Calculated properties

We ran PBE on Ti3CN2 (0 0 1) (space group Immm) (13.5 Å thick film) (remark: doubtful: it includes the strain energy of another functional's geometry) and found that its surface energy γ is 2.61 J m-2.

We ran PBEsol on TiZrHfN3 (0 1 0) (space group Imm2) (4.4 Å thick film) and found that its surface energy γ is 1.62 J m-2.